formula & space group & system & theory & remark & result \\
\hline
Pca2₁ Hf$_{0.5}$Zr$_{0.5}$O$_2$ with 6.25% Y on cation sites, compensated by vacancies on 1.56% of O sites & - & (001) layer biaxially strained by +3%, one Hf$_{15}$Zr$_{15}$Y$_2$O$_{63}$ quasirandom cell, no configurational averaging & r2SCAN+rVV10 & - & density 7.683 g/cm³; effective polar phonon frequency 269 cm-1 \\
wurtzite Al$_{0.67}$Sc$_{0.33}$N doped with 16.7% La on the cation sites & - & (0001) layer biaxially strained by +1%, one Al$_{24}$Sc$_{16}$La$_8$N$_{48}$ quasirandom cell, no configurational averaging & r2SCAN+rVV10 & - & density 4.145 g/cm³; effective polar phonon frequency (perpendicular to c) 465 cm-1; effective polar phonon frequency (along c) 399 cm-1 \\
tetragonal molybdenum disilicide (MoSi$_2$) & I4/mmm & site-exchange disorder, long-range order parameter S = 0.90, with 1 fully ordered and 0 fully disordered & PBEsol & - & density 6.25 g/cm³; volume change from the perfect crystal with as many sites (uncertain by 0.5 points or more) 1.5 % \\
solid Al(C9H21Si2)3 (C9H21Si2 has SMILES C[Si](C)(C)C=C[CH-][Si](C)(C)C) & - & crystal of discrete molecules packed in P$\bar{1}$, 2 f.u. in the primitive cell & rev-vdW-DF2 & - & density 1.006 g/cm³ \\
Gd-doped monoclinic Hf$_{0.5}$Zr$_{0.5}$O$_2$ (P21/c) with Gd on 6.25% of cation sites and charge-compensating vacancies on 1.56% of O sites & - & Hf$_{15}$Zr$_{15}$Gd$_2$O$_{63}$ SQS supercell, one configuration, matched to the polar phase's (001) plane at +2% biaxial strain, own lowest-energy orientation & r2SCAN+rVV10 & - & density 7.882 g/cm³; effective polar phonon frequency 342 cm-1 \\
tetragonal (P42/nmc) ZrO2 with La on 12.5% of the cation sites and compensating vacancies on 3.12% of the O sites, with the dopants clustered on neighbouring sites & - & stress-free, Zr28La4O62 cell & r2SCAN+rVV10 & the tetragonal cell is distorted, and is tetragonal only on average; the atoms moved further after the cell was relaxed, which leaves some stress & density 6.111 g/cm³; effective polar phonon frequency 252 cm-1 \\
t-phase Hf$_{0.5}$Zr$_{0.5}$O$_2$ (space group P42/nmc) & - & Hf$_{16}$Zr$_{16}$O$_{64}$ SQS supercell, one configuration, matched to the polar phase's (011) plane at -2% biaxial strain, own lowest-energy orientation & r2SCAN+rVV10 & - & density 8.459 g/cm³ \\
tetragonal (P42/nmc) HfO2 with Al on 6.25% of the cation sites and P on 6.25% of the cation sites & - & stress-free, one quasi-random Hf28Al2P2O64 cell & r2SCAN+rVV10 & the tetragonal cell is distorted, and is tetragonal only on average & density 9.720 g/cm³; effective polar phonon frequency 266 cm-1 \\